Calculated properties

PET-OMat-S+D3(BJ) (machine-learned potential) predicts that monoclinic In₃Ga₂Al₃P₈ [Pm, no. 6] has an enthalpy of formation of -0.36 eV atom⁻¹.

HSE12 gives the tetragonal La₄Zn₂O (001) surface [I4/mmm, no. 139] (t_film = 21.8 Å) a WF of 2.05 eV.

HSE06 hybrid DFT predicts that a tellurium-on-sulfur substitution (site 3 of 7) in a sheet of W₅S₇Se₃ (substitution level 1/14) has a calculated widest gap in the density of states around E_F of 2.286 eV and a calculated gap between the highest occupied and lowest unoccupied levels of 2.286 eV.

DFT-LDA gives the tetragonal Ca₄Mg (001) surface [P4̄2₁c, no. 114] (t_film = 11.5 Å) (remark: doubtful: it includes the strain energy of another functional's geometry) a surface energy of 0.63 J/m².

DFT (PBEsol) gives the hexagonal Ru₂IrCo (112̄0) surface [P6̄m2, no. 187] (t_film = 6.7 Å) a total magnetic moment per atom of 0.42 μ_B/atom.

HSE06 hybrid DFT predicts that the tetragonal CoNi₅ (110) surface [P4/mmm, no. 123] (t_film = 5.2 Å) (remark: doubtful: the run may have ended in a false, metastable or unconverged electronic or spin state) has a near-Fermi-level density of states (DOS, window half-width ≈ 0.2 eV) of 0.208 states/eV per atom, a near-E_F spin polarization of 15.38 % and a largest atomic spin magnetic moment of 2.346 Bohr magnetons.

PET-OMat-S (machine-learned potential) gives a silver-on-tantalum substitution in B1 TaC (substitution level 1/27) a substitution energy E_sub of 5.18 eV.

r2SCAN meta-GGA predicts that the rhombohedral MgIr₂Zn₆ (112̄0) surface [R3̄m, no. 166] (t_film = 3.6 Å) has a surface energy of 1.23 J/m².

rVV10 predicts that a sheet of CaSn2Br6 [C2/m] (2 layers) has a calculated min. direct gap of 2.461 eV.

WC predicts that the tetragonal CaPd₂PAs (100) surface [I4mm, no. 107] (t_film = 4.2 Å) has a near-Fermi-level density of states (DOS, window half-width ≈ 0.2 eV) of 0.352 states/eV per atom.

r2SCAN meta-GGA predicts that tetragonal RuPt₈ [I4/mmm, no. 139] (remark: doubtful: the cells may be in different spin or electronic states, so their differences needn't come from the stated change) has a V/N of 15.1 Å3/atom.

r2SCAN meta-GGA predicts that the monoclinic Ag₅Cu₃ (100) surface [C2/m, no. 12] (t_film = 13.5 Å) has a near-Fermi-level density of states (DOS, window half-width ≈ 0.2 eV) of 0.306 states/eV per atom.

HSE06 hybrid DFT gives Re substituting for Ge (site 2 of 2) in Ge3N4 [P31c] (1 in 12) (remark: doubtful: two programs disagree under PBEsol) a largest atomic spin magnetic moment of 0.490 Bohr magnetons.

DFT (PBEsol) gives a neutral Se vacancy (next to 3 Mo) in NbMoS2Se2 [Imm2] (24-atom cell, from the pure elements) (remark: doubtful: it includes the strain energy of another functional's geometry) an energy of formation of 3.21 eV.

M08-HX predicts that In3AlSb4 [Fmm2] has a calculated energy band gap of 3.14 eV.

vdW-DF gives the rhombohedral Ir₄Ni (101̄1) surface [R3̄m, no. 166] (t_film = 7.0 Å) a near-Fermi-level density of states (DOS, window half-width ≈ 0.2 eV) of 1.472 states/eV per atom.